Task: estimate the DFT-PBEsol result for Si-site P at the symmetric tilt grain boundary with (114) boundary plane and [1-10] tilt axis in C11b MoSi2 (1 solute atom per 0.81 nm²) (remark: not checked against measurements).
Answer: segregation energy at the most stable site, relative to a substitutional site in bulk MoSi2 (negative = favorable segregation) -0.33 eV

Task: estimate the LC-ωPBE-D3(BJ)/SMD//B3LYP-D4 result for the oxidation of the Ge–Si bond in SiGe (modeled as a GeH(SiH3)(OH)-SiH3 cluster) by H2O2 together with F⁻ in aqueous solution (3 more explicit waters, c(etchant) = 1 mol/L, etchant preassembled, oxidation in multiple steps) (remark: this method missed its lab check; ωB97M-V's barriers for Ge and SiGe are far above those from measured etch rates).
Answer: Gibbs free energy of activation ΔG‡ at 25 °C for the greatest climb from the reactants or any previously reached minimum 122.1 kJ mol⁻¹ and log₁₀(k_TST/s⁻¹) per bond (25 °C, [preassociated etchant] = 1 M) -8.6

Q: What does DFT-PBEsol give for randomly placed S atoms on Al sites in Al (aluminum) in Fm-3m, cubic (2.9 for every 100 atomic sites of the perfect crystal) (remark: many defects may have changed form on relaxing)?
A: The N(EF) is 0.39 states/(eV atom).

Q: What does DFT-r2SCAN give for a Ga atom (with a share of the trapped electrons; neighbours O at 1.81, 1.85 and 2.02 Å; nearest metal Ga at 2.40 Å; 1.7 Å from the defect) at an O vacancy with one H 2.3 Å away (charge -1; as H on metal; the missing O was bonded to 3 Ga; the metals nearest to the vacant site are Ga at 1.0 Å, Ga at 1.7 Å, Ga at 3.0 Å, Ga at 3.5 Å and Ga at 3.6 Å) in amorphous Ga2O3 (remark: such values missed their lab check; a learned potential made the glass; metals trap two of the electrons; includes a lasting rearrangement of the glass)?
A: The ⁷¹Ga C_Q is 40.6 MHz and the quadrupolar asymmetry parameter ηQ is 0.25.

Task: estimate the transition-state theory on RPBE//r²SCAN+rVV10 result for the etch step *RuO3 + *F → RuO3F(g) (the Ru is an adatom, and takes F from the terrace) on Ru(10-10) at a terrace loading of 4.4 F/nm² (A = 0.92 nm² per surface cell) (remark: not checked against measurements; its electronic state is in doubt; r2SCAN+rVV10's magnetism here may be an artefact; the products lie above the transition state; the saddle may be that of another motion).
Answer: log10 of the rate constant for crossing the barrier (in s⁻¹) at 25 °C 10.6, log10 of the rate constant for crossing the barrier (in s⁻¹) at 250 °C 11.5 and log10 of the rate constant for crossing the barrier (in s⁻¹) at 600 °C 12.0

Q: What does transition-state theory with Eckart tunneling on ωB97M-V//ωB97X-D3(BJ) give for the gas-phase ligand exchange MoCp2Cl2 + BH3 → MoHCp2Cl + BH2Cl (remark: not checked against measurements)?
A: The common logarithm of the high-pressure limiting rate coefficient in cm³ molecule⁻¹ s⁻¹ at 100 °C is -20.6, the common logarithm of the high-pressure limiting rate coefficient in cm³ molecule⁻¹ s⁻¹ at 200 °C is -19.2, the common logarithm of the high-pressure limiting rate coefficient in cm³ molecule⁻¹ s⁻¹ at 300 °C is -18.2 and the common logarithm of the high-pressure limiting rate coefficient in cm³ molecule⁻¹ s⁻¹ at 400 °C is -17.5.

Q: What does DFT-r2SCAN give for substitutional Ge_(1−x)Mg_x (Fd-3m, x = 3.12%, [Mg] = 1.4×10²¹ cm⁻³) (neutral dopants in a periodic supercell, undoped r2SCAN lattice parameters, without SOC, CBM taken at L) (remark: not checked against measurements)?
A: The valence band maximum relative to the Fermi level in the undoped crystal with the same hole density and a uniform neutralising background is 0.723 eV.

Q: What does DFT-r2SCAN give for O interstitial near the amorphous HfO2/amorphous In2O3 interface (in amorphous In2O3, 1.0 Å from interface 1, coordinated by 1 Hf and 2 In in charge state +2 and by 2 Hf and 2 In in charge state -2) (remark: one site in one model; the defect moves or rebonds away from this site; not converged with the cell's size; its depth differs with its charge; the same calculation in HSE06 missed its lab check)?
A: The effective electron correlation energy, U_eff, of the defect in charge state 0 is 0.97 eV and the effective electron correlation energy, U_eff, of the defect in charge state -1 is -0.45 eV.

Q: What does LAK on r²SCAN geometries give for a Ga atom (bonded to 5 O; to 4 O without the defect; 3.58 Å from the defect) at interstitial H (charge -1; as H on metal; nearest metals Ga at 1.6 Å, In at 2.1 Å, Zn at 2.9 Å, Zn at 3.4 Å and Zn at 3.4 Å) in amorphous phase of In-Ga-Zn-O with 1:2:1 cation stoichiometry (remark: such values missed their lab check; a learned potential made the glass; usually not the lowest form at this charge; includes a lasting rearrangement of the glass; the sign means little, as η is near 1)?
A: The ⁷¹Ga C_Q is -16.2 MHz.

Q: What does DFT-HSE06 give for the C_{O} defect in HfZrO4 (HZO) in Pc, monoclinic (2Hf+2Zr-coordinated O site (mean 2.19 Å), net spin polarization 1 μB in the +3 charge state and 0 μB in the +2 charge state) (remark: it has rearranged away from the named sites; the host also self-traps holes; such values missed their lab check)?
A: The PL FWHM (0 K, hole capture, initial charge +2) is 0.51 eV.

Task: estimate the DFT-r2SCAN result for an O atom (bonded to 4 In; to 3 In without the defect; 3.42 Å from the defect) at an O vacancy holding one H (charge -1; as H on metal; the missing O was bonded to 4 In; nearest metals In at 1.7 Å, In at 1.8 Å, In at 2.2 Å, In at 2.4 Å and Zn at 3.2 Å) in amorphous phase of In-Ga-Zn-O with 5:1:3 cation stoichiometry (remark: not checked against measurements; a learned potential made the glass; it may ionize in a larger cell; metals trap two of the electrons, and in HSE06 such forms are almost never as stable as charge +1; without the cell's charged background, about 0.2 eV higher per unit of positive charge; with the core hole its sign may differ).
Answer: initial-state ΔBE(O 1s) vs. the O mean in the defect-free film -0.41 eV and initial-state O 1s core-level binding energy shift relative to the same atom in the defect-free structure -0.04 eV

Q: What does DFT-r2SCAN give for an O atom (bonded to 2 In and 2 Zn; 2.62 Å from the defect) at interstitial H (charge -1; as H on metal; nearest metals Zn at 1.9 Å, In at 2.0 Å, Zn at 2.1 Å, Zn at 2.8 Å and In at 3.3 Å) in amorphous In-Zn-O with In:Zn = 2:1 (remark: such values missed their lab check; a learned potential made the glass; usually not the lowest form at this charge)?
A: The NQCC C_Q for ¹⁷O is 2.45 MHz and the quadrupolar asymmetry parameter ηQ is 0.54.

Task: estimate the DFT-r2SCAN result for an O atom (bonded to 2 Ga and 1 Zn; 3.60 Å from the defect) at interstitial H (charge +1; as a hydroxyl; nearest metals Ga at 2.4 Å, Ga at 2.5 Å, Ga at 2.9 Å, Ga at 3.0 Å and Ga at 3.0 Å) in amorphous Ga-Zn oxide (Ga:Zn = 5:1) (remark: not checked against measurements; a learned potential made the glass; without the cell's charged background, about 0.2 eV higher per unit of positive charge; with the core hole its sign may differ).
Answer: initial-state ΔBE(O 1s) vs. the O mean in the defect-free film -0.20 eV and initial-state O 1s core-level binding energy shift relative to the same atom in the defect-free structure -0.03 eV

Q: What does DFT-r2SCAN give for the (As_{Si} + V_{Si}) complex in 3C-silicon carbide (lowest-energy state along the hop path) (remark: a rival form or path lies close; not checked against measurements)?
A: The relaxation volume ΔV_rel of the 0 charge state is -5.6 Å^3.

Q: What does rev-vdW-DF2 give for SiHCl3* ⟶ SiCl3* + H* on a 19.1 nm⁻² Ir-precovered, Si-terminated IrSi(011) surface (b < a < c) (lateral cell area: 1.57 nm²) (remark: this method missed its lab check on clean surfaces' barriers; the surface itself rearranges; it may split as it lands; further bonds break past the saddle)?
A: The activation energy from the adsorbed reactant is 0.31 eV.

Task: estimate the DFT-HSE06 result for Re on Mg's site in MgZnO2 in Pmc21 (an ordered alloy, with the pure elements as reservoirs) (remark: a hybrid suits this metal reservoir poorly; not checked against measurements).
Answer: formation energy for EF in the middle of the band gap 5.00 eV, most stable charge state with the Fermi level at midgap 3 e, formation energy at the VBM for charge state +4 -1.49 eV, formation energy at the VBM for charge state +3 -0.80 eV, formation energy at the VBM for charge state +2 1.25 eV and formation energy at the VBM for charge state +1 4.42 eV

Q: What does LAK with a full core hole on r²SCAN geometries give for an O atom (neighbours Zn at 1.89 Å (which has 4 O), Zn at 1.96 Å (4 O), In at 2.11 Å (5 O)) in amorphous In-Zn-O with In:Zn = 1:1 (undefected host, quenched structure no. 7, broadening width 1 eV, energies corrected to reproduce the experimental peak in ZnO) (remark: such values missed their lab check; a learned potential made the glass)?
A: The O K-edge absorption onset at a cross section of 0.25 Mb is 531.18 eV, the O K-edge XAS centroid (528–548 eV) is 538.37 eV, the O K-edge XANES peak energy (peak 1 of 4) is 533.2 eV, the O K-edge NEXAFS peak energy (2nd peak out of 4) is 537.3 eV, the E_peak (O K-edge absorption, peak 3 of 4) is 543.6 eV and the position of the 4th of 4 absorption peaks at the O K edge is 545.8 eV.

Q: What does HSE06 (partly with r²SCAN force constants) + T-matrix and Boltzmann transport give for the W_{i} defect in BN (boron nitride) in F-43m, cubic (uncharged) (remark: the same calculation in r2SCAN missed its lab check; from a small supercell, whose images affect the defect strongly)?
A: The defect density threshold for 10% suppression of κph at T = 300 K is 8.2e+17 per cm³ and the defect density threshold for 50% suppression of κph at T = 300 K is 1.3e+19 per cm³.

Task: estimate the r²SCAN+rVV10//rev-vdW-DF2 result for CoH(PF3)4(ads) on (Co,Si)-terminated CoSi(100) with Cl preadsorbed at 6.4 nm⁻² (lateral cell area: 1.56 nm²) (remark: the same calculation in rev-vdW-DF2 missed its lab check on clean surfaces; the slab's lower magnetic state isn't used).
Answer: adsorbate binding energy (negative = attractive) -0.60 eV and adsorption energy relative to that on the clean surface (positive = destabilized) 0.24 eV

Q: What does HSE06 on r²SCAN geometries give for a Zn atom (bonded to 5 O; to 4 O without the defect; 3.55 Å from the defect) at an O vacancy (charge +2; the missing O was bonded to 2 Ga and 2 Zn; nearest metals Zn at 2.1 Å, Ga at 2.2 Å, Ga at 2.5 Å, Zn at 2.6 Å and Zn at 3.1 Å) in amorphous Ga-Zn-O with Ga:Zn = 1:2 (remark: such values missed their lab check; a learned potential made the glass; includes a lasting rearrangement of the glass)?
A: The electric quadrupole interaction constant C_Q(⁶⁷Zn) is 24.5 MHz.

Q: What does binary-encounter-Bethe (BEB) theory on G0W0 levels//ωB97X-D3(BJ) give for gaseous FeCpH(CO) (name: carbonyl(cyclopentadienyl)hydridoiron) (remark: not checked against measurements)?
A: The total electron ionization cross section at 8 eV is 0.00155 Å², the total electron ionization cross section at 10 eV is 0.414 Å², the total electron ionization cross section at 12 eV is 1.36 Å², the total electron ionization cross section at 15 eV is 3.07 Å², the total electron ionization cross section at 20 eV is 6.72 Å² and the total electron ionization cross section at 30 eV is 12.4 Å².

Task: estimate the DFT-r2SCAN result for a free-standing 1.11 nm thick (001) film of NiSi (nickel monosilicide) in Pnma, orthorhombic (16 atomic layers, Si termination top and bottom, bulk-truncated d12(Si–Ni) = 0.59 Å, ordered N adatoms (5.9 nm⁻²) on the top face only, 300 K, I ∥ [010], site-projected within atomic spheres).
Answer: G_layer/G_total (ballistic, layer 12 from the top, Si) 1.8 %, G_layer/G_total (ballistic, layer 13 from the top, Si) 1.7 %, G_layer/G_total (ballistic, layer 14 from the top, Ni) 8.1 %, G_layer/G_total (ballistic, layer 15 from the top, Ni) 10.2 % and G_layer/G_total (ballistic, layer 16 from the top, Si) 4.1 %

Task: estimate the HSE06-D3(BJ)//r²SCAN+rVV10 result for the ligand transfer Cl* + Hdmae → dmae* + HCl (dmae = 2-dimethylaminoethoxide), which hands dmae to a top Ni atom (originally bonded to 5 Cl) on NiCl2(10-14) facet (A = 1.44 nm² per surface cell) (remark: not checked against measurements).
Answer: adsorption energy E_ads prior to reaction, with negative values for exothermic adsorption -1.37 eV, energy of the adsorbed product state with respect to the separated reactants -0.55 eV and reaction energy with the surface in its lowest-energy configuration found, separated reactants to separated products -0.53 eV

Task: estimate the DFT-r2SCAN result for an added In atom in TaB2 (tantalum diboride) in P6/mmm, hexagonal (having replaced one B by kick-out, that B pushed off its site).
Answer: μ(In) 0 Bohr magnetons, defect relaxation volume 31.2 Å^3, shortest In-B interatomic distance 2.10 Å and shortest In-Ta interatomic distance 2.65 Å

Task: estimate the ωB97M-V/SMD//B3LYP-D4 result for the aqueous cleavage of the Si-Sb bond of SiH2(OH)-SbH2 (a cluster model of antimony-doped silicon) by water (helped by H3PO4) (direct mechanism with no adduct intermediate, 3 additional explicit waters, etchant concentration 1 mol/L) (remark: this method missed its lab check; the change with temperature is unreliable).
Answer: Gibbs free energy of activation ΔG‡ at 80 °C for the greatest climb from the reactants or any previously reached minimum 87.1 kJ mol⁻¹, log10 k (Eyring, per bond, k in s⁻¹, 80 °C, 1 M etchant) 0.0, Gibbs free energy of activation ΔG‡ at 160 °C for the greatest climb from the reactants or any previously reached minimum 103.5 kJ mol⁻¹ and log10 k (Eyring, per bond, k in s⁻¹, 160 °C, 1 M etchant) 0.5

Task: estimate the HISS result for interstitial hydrogen in amorphous indium aluminum oxide (In:Al = 2:1) (remark: a learned potential made the glass; not checked against measurements).
Answer: site-to-site standard deviation of the minimum single-hop proton migration barrier to another O, q = +1 0.23 eV

Q: What does LDA on PBEsol geometries give for randomly placed Cl atoms on Si sites in RhSi (rhodium silicide) in Pnma, orthorhombic (12% of Si sites, equivalent to 6.0 per 100 total lattice sites) (remark: a cell changed shape, which a film might not allow)?
A: The N(EF) is 0.32 states/(eV atom).

Q: What does r²SCAN+rVV10 give for Ni_3 on W(110)-(2×1)-O (0.5 ML, threefold hollow sites) (minimum-energy piled-up or vertical arrangement) (remark: the heaped form may be barely stable, or a saddle)?
A: The closest Ni···Ni contact within the cluster is 2.21 Å, the d_min to surface O is 2.01 Å, the cluster net charge from Bader analysis is 0.33 e, the net Hirshfeld spin moment of the cluster is 2.7 Bohr magnetons and the adhesion energy relative to the free cluster frozen in its supported geometry (positive = bound) is 5.06 eV.

Task: estimate the DFT-r2SCAN result for PtAl2 in Fm-3m (fluorite-type structure, in shear on (111) along [11-2], other stresses relaxed).
Answer: min. phonon freq. (14% shear strain, small-supercell q-points, excl. Γ acoustic modes, imaginary if < 0) 1.07 THz

Task: estimate the r²SCAN + T-matrix and Boltzmann transport result for the Zn_{Si} defect in β-silicon nitride (neutral defect with 2 unpaired electrons, concentration 1 × 10²⁰ cm⁻³) (remark: this method missed its lab check; leaves out scattering by the defect's spin or reorientation; this method makes the pure crystal's conductivity far too high; the force constants are rough; sensitive to a small gap between the defect's levels).
Answer: average phonon-defect scattering rate at 2 THz 3.4 ns⁻¹, average phonon-defect scattering rate at 3 THz 68 ns⁻¹, average phonon-defect scattering rate at 4 THz 240 ns⁻¹, average phonon-defect scattering rate at 6 THz 220 ns⁻¹, average phonon-defect scattering rate at 8 THz 210 ns⁻¹ and average phonon-defect scattering rate at 12 THz 170 ns⁻¹

Q: What does DFT-r2SCAN give for F trapped at a vacancy of V in VSi2 (vanadium disilicide) in P6222, hexagonal (V vacancy creation plus F insertion beside 3 Si, chemical potentials set by F2 gas and pure vanadium) (remark: not checked against measurements)?
A: The energy of solution ΔE_sol (ZPE not included) is 2.01 eV and the heat of solution with zero-point correction is 2.03 eV.

Q: What does r²SCAN+rVV10 give for the Ba_{Mg} defect in MgZnSe2 in P-4m2, tetragonal (alloy with ordered site occupancies) (remark: this charge state isn't settled)?
A: The shortest Ba–Se bond length, q = +1 is 2.99 Å, the off-center displacement of Ba (charge state +1) is 0.57 Å, the shortest Ba–Se bond length, q = 0 is 3.02 Å and the off-center displacement of Ba (charge state 0) is 0.03 Å.